Simulation summary

With r2SCAN+rVV10 with HSE06 band edges, we obtain for Pm-3m RuAl(110) on P3121 AlAsO4(01-12) (remark: this method failed a lab check: a barrier's change between two metals on one substrate) an electron Schottky barrier of 1.48 eV and a hole Schottky barrier of 4.75 eV.

With r2SCAN+rVV10, we obtain for Fm-3m NiSi2(111) on P4/nmm InBi(001), fit 2 a work of interfacial separation of 0.656 J/m2, a d_min (film–substrate) of 2.74 Å and a contact potential difference of 0.361 eV.

Calculations on a Lu/SiGe (001) Schottky contact with r2SCAN yield an interfacial energy per unit area (γ_int) of -2.91 J/m2.

With r2SCAN+rVV10, we obtain for NiBr2 (0001) with a Nb3Ge (111) overlayer (remark: this method failed a lab check: work of separation) a work of interfacial separation of 1.03 J/m2.